First-principles data

| compound | theory | nearest-neighbour I_ads–Co_surf distance [angstrom] | nearest-neighbour I_ads–Si_surf distance [angstrom] | nearest-neighbour Si_ads–Co_surf distance [angstrom] | shortest bond from adsorbate Si to surface Si [angstrom] | nearest-neighbour H_ads–Co_surf distance [angstrom] | longest I-Si bond length in the adsorbate [angstrom] |
|---|---|---|---|---|---|---|---|
| SiHI2 adsorbed on Co/Si-terminated CoSi(100) | rev-vdW-DF2 | 2.63 | 3.13 | 2.24 | 2.70 | 1.59 | 2.75 |